[r2SCAN+rVV10] initially bare Si0.5Ge0.5(100), with buckled dimers (p(2×2)), after adsorbing 6.5 Cl per nm², 1.23 nm² cell (remark: from a provisional projection; one random arrangement of the alloy): ICOHP before modification, averaged over the intact back bonds to the Ge and Si neighbors of surface Si that goes on to bind 1 added Cl = -5.56 eV, ⟨ICOHP⟩ after modification (intact back bonds to Ge and Si, surface Si with 1 added Cl) = -5.25 eV